Computed values

Within r2SCAN, In4AlN3P2 (11-20) in No. 160 (thickness t = 7.3 Å) is found to have an electron affinity χ of 4.36 eV.
Within r2SCAN, CsSrSbBr6 (11-20) in No. 149 (thickness t = 11.4 Å) is found to have an E_surf of 0.15 J/m^2.
In2Ga2PSb3 (11-20) in No. 156 (thickness t = 10.8 Å) was studied in r²SCAN+D3(BJ)-ATM, where its electron affinity χ equals 3.78 eV.
CuZn2P2O8 (001) in No. 2 (thickness t = 6.1 Å) was studied in BEEF-vdW, where its VBM depth below vacuum equals 7.59 eV.